Task: estimate the rev-vdW-DF2 result for Ca2Rh3CuSb4 (P-4m2).
Answer: density of states within about 0.4 eV of the Fermi level 0.556 states/eV per atom

Q: What does r²SCAN+rVV10 give for substitutional Mo on the Si site (Mo_Si) in Fe5Si3 (No. 193) (substituted fraction x = 1/12) (remark: doubtful)?
A: The density of states within about 0.4 eV of the Fermi level is 0.669 states/eV per atom, the spin polarisation near the Fermi level is -48.94 %, the net spin moment of the cell is 35.8 μB and the largest spin moment on one atom is 2.417 μB.